Simulation summary

SiN₂O₇ (#2)
functional: r2SCAN+rVV10
computed minimum direct band gap: 1.48 eV